DFT results

Q: What does r2SCAN+rVV10 give for HfZr₂S₃Se₃ [P3m1, No. 156]?
A: The cell volume per atom is 24 Å3/atom.

Q: What does hybrid DFT (HSE06) give for magnesium indium tin arsenide (MgIn₂SnAs₄) [I-42m, No. 121] (+1% (001) biaxial strain)?
A: The strain perpendicular to the (001) plane is -1.117 %.